Computed values

When a vacancy on the Sb sublattice in orthorhombic Sr2MgBiSb (Cmc2_1) is calculated with r²SCAN+rVV10 with HSE06 band edges, the charge-state transition level (+2/+1) referenced to the VBM is 0.32 eV, the charge-state transition level (+2/+1) under the CBM is 0.86 eV, the charge-state transition level (+1/0) referenced to the VBM is 1.08 eV and the charge-state transition level (+1/0) under the CBM is 0.10 eV. When a vacancy on the In sublattice in rhombohedral HgInAsSe (R3m) is calculated with DFT-HSE06, the charge-state transition level (+1/0) referenced to the VBM is 0.20 eV and the charge-state transition level (+1/0) under the CBM is 0.00 eV. When F on O's site in Sr2ZnPdO5 (Cmc21) (site 4a at 0 0.36 0.68) is calculated with r²SCAN with HSE06 band edges, the charge-state transition level (+1/0) referenced to the VBM is 1.32 eV and the charge-state transition level (+1/0) under the CBM is 0.59 eV. When Al on Si's site in SrSiO3 (P-1) (site 2i at 0.04 0.02 0.7) is calculated with DFT-HSE06, the charge-state transition level (+1/0) referenced to the VBM is 0.45 eV, the charge-state transition level (+1/0) under the CBM is 5.74 eV, the charge-state transition level (0/-1) referenced to the VBM is 1.14 eV and the charge-state transition level (0/-1) under the CBM is 5.05 eV. When a Li-for-Hg substitution in tetragonal MgHgTe2 (I-42d) is calculated with DFT-HSE06 (remark: further charges may be stable), the charge-state transition level (+1/-1) referenced to the VBM is 0.11 eV and the charge-state transition level (+1/-1) under the CBM is 1.52 eV. We ran r²SCAN with HSE06 band edges on a vacancy on the Ga sublattice in monoclinic InGa3N4 (Cm) (site 2a at 0.75 0 0.09) (remark: further charges may be stable) and found that its charge-state transition level (-1/-2) referenced to the VBM is 1.62 eV, its charge-state transition level (-1/-2) under the CBM is 0.56 eV, its charge-state transition level (-2/-3) referenced to the VBM is 2.08 eV and its charge-state transition level (-2/-3) under the CBM is 0.10 eV. When an Al-for-Mg substitution in tetragonal Ag2MgSnS4 (I-4) is calculated with DD-RSH-CAM (remark: further charges may be stable), the charge-state transition level (+1/0) referenced to the VBM is 2.50 eV and the charge-state transition level (+1/0) under the CBM is 0.04 eV. We ran r²SCAN with HSE06 band edges on a Zr-for-Sc substitution in monoclinic YSc5N6 (C2/m) (site 4h at 0 0.17 0.5) (remark: further charges may be stable; Its formation energy is below zero at every Fermi level, so either the crystal takes up this defect in bulk, or a competing phase that would limit it isn't listed) and found that its charge-state transition level (+1/0) referenced to the VBM is 0.95 eV and its charge-state transition level (+1/0) under the CBM is 0.00 eV. We ran DFT-HSE06 on a native Si interstitial in cubic Mg2SiO4 (Fd-3m) (remark: further charges may be stable) and found that its charge-state transition level (+4/+2) referenced to the VBM is 3.08 eV, its charge-state transition level (+4/+2) under the CBM is 3.90 eV, its charge-state transition level (+2/+1) referenced to the VBM is 4.27 eV, its charge-state transition level (+2/+1) under the CBM is 2.71 eV, its charge-state transition level (+1/0) referenced to the VBM is 5.00 eV and its charge-state transition level (+1/0) under the CBM is 1.98 eV. When a Li-for-Zn substitution in stannite Cu2ZnSiS4 is calculated with r²SCAN with HSE06 band edges, the charge-state transition level (0/-1) referenced to the VBM is 0.15 eV and the charge-state transition level (0/-1) under the CBM is 2.39 eV. When a N-for-S substitution in triclinic GaPSeS3 (P1) (site 1a at 0.36 0.86 0.26) is calculated with r²SCAN with HSE06 band edges (remark: further charges may be stable), the charge-state transition level (0/-1) referenced to the VBM is 0.92 eV and the charge-state transition level (0/-1) under the CBM is 2.22 eV. When As on Al's site in chalcopyrite GaAlAs2 (I-42d) is calculated with r²SCAN with HSE06 band edges (remark: further charges may be stable), the charge-state transition level (+2/+1) referenced to the VBM is 0.47 eV, the charge-state transition level (+2/+1) under the CBM is 1.61 eV, the charge-state transition level (+1/0) referenced to the VBM is 0.92 eV, the charge-state transition level (+1/0) under the CBM is 1.16 eV, the charge-state transition level (0/-2) referenced to the VBM is 2.02 eV and the charge-state transition level (0/-2) under the CBM is 0.06 eV. When a vacancy on the B sublattice in orthorhombic BaB2Se6 (Cmce) is calculated with r²SCAN with HSE06 band edges (remark: further charges may be stable), the charge-state transition level (0/-1) referenced to the VBM is 0.78 eV and the charge-state transition level (0/-1) under the CBM is 1.93 eV. We ran DD-RSH-CAM on a N-for-O substitution in double perovskite Ba2InSbO6 and found that its charge-state transition level (+1/0) referenced to the VBM is 2.31 eV, its charge-state transition level (+1/0) under the CBM is 1.56 eV, its charge-state transition level (0/-1) referenced to the VBM is 3.37 eV and its charge-state transition level (0/-1) under the CBM is 0.50 eV. We ran r²SCAN+rVV10 with HSE06 band edges on interstitial H in In2Se2S (C2/m) (remark: The perfect crystal gains by a distortion that a defect or a carrier set off in another calculation, so it is probably unstable at 0 K, and these numbers are for the undistorted form) and found that its charge-state transition level (+1/-1) referenced to the VBM is 1.69 eV and its charge-state transition level (+1/-1) under the CBM is 0.30 eV. We ran DFT-HSE06 on a native Ba interstitial in monoclinic Ba5Bi2O10 (Cc) (remark: further charges may be stable) and found that its charge-state transition level (+2/0) referenced to the VBM is 1.82 eV and its charge-state transition level (+2/0) under the CBM is 0.96 eV.